Computed values

Q: What does r2SCAN+rVV10 give for the reaction MoO2Cl2 → MoO2Cl* + Cl* at a full inhibitor layer of butylphosphonic acid (bound by BuPO3H2 → PC4H10O3* + H*; 2.8 per nm²), less one molecule per cell, on wz-CoO(0001) with 5.7 bridging OH nm⁻², as a model of the native oxide on cobalt (1.40 nm² cell) (remark: not checked against measurements; the inhibitors move aside, over an unknown barrier)?
A: The transition-state energy (relative to the separated reactants) is -2.25 eV, the shift of the transition-state energy by the inhibitor (inhibited less uninhibited surface, each at its best site) is 0.23 eV and the reaction energy (from the separated reactants to the adsorbed products) is -2.36 eV.

Task: estimate the transition-state theory on r2SCAN+rVV10 result for the reaction [C2H5S]* + HfCl4 → Cl* + [C2H5S]HfCl3* at a full inhibitor layer of ethanethiol (bound by EtSH → C2H5S* + ½ H2; 6.1 per nm²), less one molecule per cell, on pristine W(110) (1.48 nm² cell, gas at 10 Pa) (remark: not checked against measurements; from a constrained structure, not a true saddle; the top may be a constrained point on the way into the layer; with estimated vibrations).
Answer: log10 of the prefactor of the reaction from the adsorbed state in s⁻¹ (250 °C) 11.6 and log10 of the rate constant of the reaction from the adsorbed state in s⁻¹ (250 °C) 7.8

Task: estimate the ωB97M-V//r2SCAN+rVV10 result for the reaction O-[C3H9Si]* + GaMe3 → O-GaMe2* + [C3H9Si]Me (GaMe3 = trimethylgallium) at a full inhibitor layer of (dimethylamino)trimethylsilane (bound by SiMe3(NMe2) + H* → SiC3H9* + C2H7N; 2.8 per nm²), less one molecule per cell, on amorphous SiO2 with 4.1 OH per nm² (1.45 nm² cell) (remark: not checked against measurements; includes a rearrangement of the surface; one patch of a glass that a learned potential made; the slab has a lower form).
Answer: reaction energy (from the separated reactants to the adsorbed products) -0.23 eV and reaction energy (from the separated reactants to the separated products) 0.02 eV

Task: estimate the RPBE//r2SCAN+rVV10 result for the reaction Cu(hfac)2 → Cu(hfac)* + hfac* (Cu(hfac)2 = bis(hexafluoroacetylacetonato)copper) on pristine Ru(0001) (1.57 nm² cell) (remark: r2SCAN+rVV10 missed its lab check on barriers; a higher saddle may lie on the way; an unconfirmed saddle).
Answer: transition-state energy (relative to the separated reactants) 0.37 eV

Q: What does transition-state theory on optB88-vdW//r2SCAN+rVV10 give for tricarbonyl(trimethylenemethane)ruthenium adsorbed on a full inhibitor layer of butylsilane (bound by SiH3(nBu) → SiC4H11* + ½ H2; 5.6 per nm²) on bare (100) face of TiN (1.78 nm² cell, gas at 10 Pa) (remark: not checked against measurements; its electronic state is in doubt; with estimated vibrations)?
A: The log10 of the equilibrium fractional coverage by the intact molecule, ignoring reactions (250 °C) is -10.4.

Task: estimate the optB88-vdW//r2SCAN+rVV10 result for the reaction RuCpEt(CO)2 → C9H9O2Ru* + H* (by C-H scission, with the H going to the surface's N; RuCpEt(CO)2 = dicarbonyl(cyclopentadienyl)(ethyl)ruthenium) on bare TaN(100) (cubic, distorted) (1.54 nm² cell) (remark: r2SCAN+rVV10 missed its lab check on barriers; a structure isn't fully relaxed; its electronic state is in doubt; the ideal slab's distortion is peculiar to this cell).
Answer: activation barrier (from the adsorbed state) 1.66 eV and transition-state energy (relative to the separated reactants) -0.99 eV

Q: What does ωB97M-V//r2SCAN+rVV10 give for RuO4 adsorbed on hydroxylated m-HfO2(-111) (2.3 terminal OH/nm², 2.3 bridging OH/nm²) (1.31 nm² cell) (remark: not checked against measurements)?
A: The molecular adsorption energy (negative if bound) is -1.13 eV.

Q: What does transition-state theory on optB88-vdW//r2SCAN+rVV10 give for the reaction Hf(MeCp)2Me2 → Hf(MeCp)2Me* + Me* (Hf(MeCp)2Me2 = dimethylbis(methylcyclopentadienyl)hafnium) on Mo native oxide, modeled as a-MoO3 with 4.1 OH/nm² (1.46 nm² cell, gas at 10 Pa) (remark: r2SCAN+rVV10 missed its lab check on sticking probabilities; an upper limit; from a constrained structure, not a true saddle; one patch of a glass that a learned potential made; the product can fall back, so it assumes a further step that takes 1 s; with estimated vibrations)?
A: The log10 of the net rate per site in s⁻¹, ignoring competing reactions (150 °C) is 0.2, the log10 of the net rate per site in s⁻¹, ignoring competing reactions (250 °C) is -0.1, the log10 of the net rate per site in s⁻¹, ignoring competing reactions (350 °C) is -0.6 and the log10 of the net rate per site in s⁻¹, ignoring competing reactions (450 °C) is -2.1.

Task: estimate the RPBE//r2SCAN+rVV10 result for the reaction C4H7O* + H2O → butanal + OH* at a full inhibitor layer of butanal (bound by butanal → C4H7O* + ½ H2; 6.1 per nm²) on bare Co(0001) (1.47 nm² cell) (remark: r2SCAN+rVV10 missed its lab check on layers' densities and losses; a higher saddle may lie on the way).
Answer: transition-state energy (relative to the separated reactants) 2.25 eV and largest barrier from a minimum on the path itself 0.86 eV

Task: estimate the transition-state theory on HSE06-D3(BJ)//r2SCAN+rVV10 result for the reaction MoCl5 → MoCl5* (in which the surface's Si-Si bond parts) on NH2/H-terminated Si(100)-(2×1) (one of each per dimer, all NH2 on the same side of the dimer row) (1.18 nm² cell, gas at 10 Pa) (remark: r2SCAN+rVV10 missed its lab check on sticking probabilities; includes a rearrangement of the surface; its electronic state is in doubt; other bonds change too; the adsorbed molecule has a nearly broken bond; the product can fall back, so it assumes a further step that takes 1 s; with estimated vibrations).
Answer: log10 of the net rate per site in s⁻¹, ignoring competing reactions (150 °C) -11.9, log10 of the net rate per site in s⁻¹, ignoring competing reactions (250 °C) -8.1, log10 of the net rate per site in s⁻¹, ignoring competing reactions (350 °C) -7.0 and log10 of the net rate per site in s⁻¹, ignoring competing reactions (450 °C) -6.2

Task: estimate the rev-vdW-DF2//r2SCAN+rVV10 result for the reaction Hf(NMe2)4 → C8H23HfN4* + H* (by C-H scission; Hf(NMe2)4 = tetrakis(dimethylamido)hafnium) at a full inhibitor layer of aniline (bound by aniline → C6H6N* + ½ H2; 3.9 per nm²), less one molecule per cell, on pristine Cu(100) (1.01 nm² cell) (remark: not checked against measurements; a product has no bond to the surface, and might desorb; the inhibitors move aside, over an unknown barrier).
Answer: reaction energy (from the separated reactants to the adsorbed products) 0.10 eV

Task: estimate the rev-vdW-DF2//r2SCAN+rVV10 result for tetrakis(dimethylamido)zirconium adsorbed on a full inhibitor layer of aniline (bound by aniline + OH* → C6H6N* + H2O; 2.3 per nm²), less one molecule per cell, on hydroxylated monoclinic ZrO2 (-111) surface with a bridging OH density of 4.5 nm⁻² (1.33 nm² cell) (remark: not checked against measurements).
Answer: molecular adsorption energy (negative if bound) -1.59 eV

Q: What does rev-vdW-DF2//r2SCAN+rVV10 give for the reaction Hf(NMe2)4 → Hf(NMe2)3* + NMe2* (Hf(NMe2)4 = tetrakis(dimethylamido)hafnium) at a full inhibitor layer of aniline (bound by aniline → C6H6N* + H*; 2.7 per nm²), less one molecule per cell, on NiSi(010) (bare, space group Pnma, shortest axis b) (1.13 nm² cell) (remark: not checked against measurements; the slab has a lower form)?
A: The reaction energy (from the separated reactants to the adsorbed products) is -0.95 eV.

Task: estimate the optB88-vdW//r2SCAN+rVV10 result for H2 adsorbed on a full inhibitor layer of butyl(dimethylamino)dimethylsilane (bound by SiMe2(nBu)(NMe2) + H* → SiC6H15* + C2H7N; 2.7 per nm²) on amorphous Al2O3 surface bearing 7.2 OH groups per nm² (1.11 nm² cell) (remark: r2SCAN+rVV10 missed its lab check on layers' densities and losses; one patch of a glass that a learned potential made; the slab has a lower form).
Answer: molecular adsorption energy (negative if bound) -0.09 eV

Q: What does rev-vdW-DF2//r2SCAN+rVV10 give for the reaction N-H* + MoO2Cl2 → N-MoO2Cl* + HCl at a full inhibitor layer of octylphosphonic acid (bound by OctPO3H2 + NH2* → PC8H18O3* + NH3; 4.3 per nm²) on amorphous Si3N4 surface with 4.3 NH2 nm⁻² and 4.3 NH nm⁻² (1.16 nm² cell) (remark: not checked against measurements; from a constrained structure, not a true saddle; its edge-sharing tetrahedra may be unusually reactive; one patch of a glass that a learned potential made; other bonds change too; the slab has a lower form; the true top may be higher)?
A: The transition-state energy (relative to the separated reactants) is 1.64 eV and the activation barrier (from the adsorbed state) is 1.92 eV.

Q: What does transition-state theory on r2SCAN+rVV10 give for the reaction O-H* + Mo(cht)(CO)3 → O-Mo(CO)3(cht·H)* (Mo(cht)(CO)3 = tricarbonyl(cycloheptatriene)molybdenum) on amorphous WO3, OH coverage 4.1 nm⁻² (native WOx model) (1.46 nm² cell, gas at 10 Pa) (remark: this method missed its lab check on sticking probabilities; a lower path may exist; one patch of a glass that a learned potential made; the product can fall back, so it assumes a further step that takes 1 s)?
A: The log10 of the net rate per site in s⁻¹, ignoring competing reactions (150 °C) is -2.1, the log10 of the net rate per site in s⁻¹, ignoring competing reactions (250 °C) is -4.4, the log10 of the net rate per site in s⁻¹, ignoring competing reactions (350 °C) is -6.2 and the log10 of the net rate per site in s⁻¹, ignoring competing reactions (450 °C) is -7.5.

Q: What does transition-state theory on HSE06-D3(BJ)//r2SCAN+rVV10 give for the reaction PH2(tBu) → PH(tBu)* + H* (PH2(tBu) = (tert-butyl)phosphine) on Si0.5Ge0.5(100)-(2×1), with one H on each dimer atom (1.22 nm² cell, gas at 10 Pa) (remark: r2SCAN+rVV10 missed its lab check on sticking probabilities; one random arrangement of the alloy; the product can fall back, so it assumes a further step that takes 1 s)?
A: The log10 of the net rate per site in s⁻¹, ignoring competing reactions (150 °C) is -7.0, the log10 of the net rate per site in s⁻¹, ignoring competing reactions (250 °C) is -8.2, the log10 of the net rate per site in s⁻¹, ignoring competing reactions (350 °C) is -9.0 and the log10 of the net rate per site in s⁻¹, ignoring competing reactions (450 °C) is -9.6.

Q: What does optB88-vdW//r2SCAN+rVV10 give for the reaction InCp → C5H4In* + H* (by C-H scission; InCp = (cyclopentadienyl)indium) at a full inhibitor layer of (dimethylamino)trimethylsilane (bound by SiMe3(NMe2) → SiC5H14N* + ½ H2; 2.0 per nm²) on pristine Mo(110) (1.54 nm² cell) (remark: not checked against measurements; a higher saddle may lie on the way; the inhibitors move aside, over an unknown barrier; the top may be a constrained point on the way into the layer)?
A: The transition-state energy (relative to the separated reactants) is 0.00 eV and the shift of the transition-state energy by the inhibitor (inhibited less uninhibited surface, each at its best site) is 1.82 eV.